Calculated properties

InGa3As4 (Pmm2), -1% biaxial strain in the (010) plane by GGA-PBEsol (remark: without LO-TO splitting) -> highest Γ-point phonon frequency 266 cm⁻¹